DFT results

## hexagonal Zr(0001) grown on cubic ZnGa2O4(111)
r2SCAN+rVV10 results
shortest interfacial contact distance: 2.16 Å
interface dipole Δ: 2.05 eV

## orthorhombic LaYO3(100) grown on hexagonal SrAgP(10-12)
r2SCAN+rVV10 results
W_sep: 1.28 J/m2
shortest interfacial contact distance: 2.37 Å
interface dipole Δ: -0.450 eV